Q: What does r2SCAN-D4//ωB97X-D3(BJ) give for gaseous W(NtBu)(NMe2)⁺ (singlet, cation of: (tert-butylimido)(dimethylamido)tungsten) (remark: a ground state's spin is unsure)?
A: The S–T gap E_triplet − E_singlet (without ZPVE) is 0.02 eV.

Q: What does ωB97M-V//ωB97X-D3(BJ) give for the gas-phase ion-pair formation e⁻ + BBr3(NCMe) → BBr2(NCMe)⁺ + Br⁻ + e⁻ (NCMe: acetonitrile) (remark: not checked against measurements)?
A: The Eth (thermochemical, 0 K) is 5.98 eV.

Q: What does optB88-vdW//rev-vdW-DF2 give for the reaction CH3CO* → CH3* + CO* on Ru(0001) precovered with 13.8 O per nm² (1.02 nm² cell) (remark: the same calculation in rev-vdW-DF2 missed its lab check on clean surfaces' barriers; the layer rearranges into a higher form than its reference, and a lower one may exist)?
A: The Ea from the adsorbed reactant is 1.24 eV, the reverse activation energy relative to the separately adsorbed products is 0.70 eV and the transition-state destabilisation relative to the clean surface, both energies referenced to the gas (positive = less stable) is 1.66 eV.

Q: What does scalar-relativistic LDA give for a two-atom system of uncharged Sr and Re in free space (lowest electronic state found, head-on collision, by centre-of-mass energy) (remark: not checked against measurements)?
A: The minimum interatomic separation R_min in a collision at 300 eV is 0.939 Å, the minimum interatomic separation R_min in a collision at 1000 eV is 0.698 Å and the minimum interatomic separation R_min in a collision at 3000 eV is 0.514 Å.

Task: estimate the PBEsol on HSE06 geometries result for the model's 8 O atoms bonded to two In, one Ga and one Zn in the amorphous In3GaZn2O8 in a stack of amorphous HfO2 on amorphous In3GaZn2O8 (remark: atoms' shifts narrowly missed their lab check; one small model of the interface).
Answer: average initial-state O 1s core-level shift relative to the mean binding energy inside the amorphous In3GaZn2O8 0.07 eV, lower end of the range of initial-state O 1s binding energy shifts from the average line inside the amorphous In3GaZn2O8 -0.46 eV and maximum initial-state O 1s XPS chemical shift, measured from the mean peak position inside the amorphous In3GaZn2O8 0.66 eV

Task: estimate the rev-vdW-DF2//r2SCAN+rVV10 result for adsorbed NH2 on a bare monoclinic HfO2 (001) surface (coverage 0.95 per nm², intact) (remark: not checked against measurements; the surface is metastable, as it has a lower form).
Answer: ΔE_ads (negative means binding) -1.83 eV

Task: estimate the r2SCAN ΔSCF on r2SCAN+rVV10 geometries result for a C atom (in CHO2; bonded to H and 2 O) of reacted HCOOH (split into CHO2 (on Ta) and H (on N)) on bare, distorted (100) surface of cubic TaN (coverage 0.65 per nm²) (remark: its lab check passed, but had no case like this; the thin slab distorts; the surface is metastable, as it has a lower form; the slab is probably too thin, so it may be 0.4 eV off; other products may be lower).
Answer: EB(C 1s) (EF = 0, calibrated to one experimental line) 287.56 eV

Q: What does DFT-r2SCAN give for a Zn atom (bonded to 4 O; 2.48 Å from the defect) at interstitial H (charge -1; as a hydroxyl; nearest metals Zn at 2.5 Å, In at 2.9 Å, Ga at 3.3 Å, Ga at 3.4 Å and Zn at 3.6 Å) in low-density a-InGaZnO4 model with ρ = 4.75 g·cm⁻³ (remark: such values missed their lab check; a learned potential made the glass; it may ionize in a larger cell; metals trap two of the electrons, and in HSE06 such forms are almost never as stable as charge +1; the sign means little, as η is near 1)?
A: The QCC C_Q for Zn-67 is 19.5 MHz and the EFG asymmetry parameter η is 0.94.

Q: What does optB88-vdW//r2SCAN+rVV10 give for the reaction Hf(NMe2)4 → Hf(NMe2)3* + NMe2* (Hf(NMe2)4 = tetrakis(dimethylamido)hafnium) on hydroxylated m-ZrO2(-111) with 4.5 bridging OH/nm² (1.33 nm² cell) (remark: r2SCAN+rVV10 missed its lab check on barriers)?
A: The apparent activation energy relative to the separated reactants is -1.55 eV.

Task: estimate the r2SCAN+rVV10 result for one Li atom on suspended single-layer 1T-SnS2 with a closest-spaced pair of V_S, one per face (at the transition state for passing through).
Answer: atom–sheet distance, measured from the sheet's mid-plane 0.02 Å, Bader partial charge of lithium 0.86 e, Hirshfeld-partitioned spin magnetization on Li 0.01 μ_B, total spin moment of the cell 1 μ_B, shortest lithium–sulfur distance 2.27 Å and shortest lithium–tin distance 2.53 Å

Task: estimate the HSE06 on r2SCAN geometries result for the 99 O atoms in amorphous In-Ga-Zn oxide (In:Ga:Zn = 2:1:1) (defect-free, quenched sample 6) (remark: such values missed their lab check; a learned potential made the glass).
Answer: average absolute nuclear quadrupole coupling constant C_Q of ¹⁷O across all sites 3.59 MHz, mean absolute ¹⁷O quadrupolar coupling constant C_Q over the 44 sites coordinated by 3 metal atoms 4.71 MHz and mean absolute ¹⁷O quadrupolar coupling constant C_Q over the 55 sites coordinated by 4 metal atoms 2.70 MHz

Task: estimate the HSE06-D3(BJ)//r2SCAN+rVV10 result for the reaction N-H* + MoF6 → N-MoF5* + HF on a-Si3N4 with an areal density of 4.3 per nm² for NH2 and 4.3 per nm² for NH (1.16 nm² cell) (remark: r2SCAN+rVV10 missed its lab check on barriers; a lower path may exist; its edge-sharing tetrahedra may be unusually reactive; one patch of a glass that a learned potential made; the slab has a lower form).
Answer: barrier height measured from the adsorbed state 0.60 eV and apparent activation energy relative to the separated reactants -0.55 eV

Task: estimate the r2SCAN on r2SCAN+rVV10 geometries result for a C atom (bonded to 2 C and F, and to 2 Mo of the surface) of intact adsorbed hexafluorobutadiene on bare Mo(110) (coverage 0.89 per nm²) (remark: at best metastable, as a reacted form is lower).
Answer: ground-state Bader charge of C 0.01 e, C Bader charge (core-hole state, incl. hole charge) -0.78 e and extra electrons in the adsorbate's Bader volumes with the core hole relative to the ground state (overestimate of charge transfer) 0.89

Task: estimate the PBEsol on HSE06 geometries result for a B-on-Ga substitution complexed with a vacant Ga site in wurtzite gallium nitride (P63mc) (charge 0, spin 3/2, about C1 symmetry, nucleus: N with 1 B at 1.60 Å and 2 Ga at 1.99 to 2.00 Å, with the most spin).
Answer: isotropic hyperfine parameter A_iso of ¹⁴N 7.99 MHz, dipolar hyperfine coupling T of ¹⁴N (A∥ = A_iso + 2T) 10.8 MHz, ¹⁴N NQCC 2.58 MHz and spin-up minus spin-down electron count in the atom's Voronoi cell 0.703 electrons

Task: estimate the optB88-vdW//rev-vdW-DF2 result for dissociation of adsorbed Si2H6 into SiH3SiH2* and H* on Si-terminated t-WSi2(112) (tetragonal) (remark: not checked against measurements).
Answer: ΔEr (each adsorbed species calculated separately) -1.22 eV

Q: What does PBE0-D3(BJ)//ωB97X-D3(BJ) give for the gas-phase reaction e + SnFCl3 → SnFCl2 + Cl⁺ + 2e (remark: not checked against measurements)?
A: The Eth (thermochemical, 0 K) is 16.46 eV.